First-principles data

Calculations on TaSbNbAsO10 (space group Amm2, No. 38) with LDA (remark: doubtful: the cell and its end members may not have kept one structure) yield an E_mix (ref. Ta2NbAsO10 and Sb2NbAsO10, both Amm2) of -2.774 meV per atom.